DFT results

rev-vdW-DF2//r²SCAN+rVV10 run on EtSH adsorbed on bare wurtzite ZnO(10-10), coverage 0.75 per nm², reacted: split into C2H5S (on Zn) and H (on O), 1 S-H bond opened (remark: not checked against measurements; other products may be lower) finished: E_ads for reactive adsorption from the gas phase (negative if exothermic) = -1.54 eV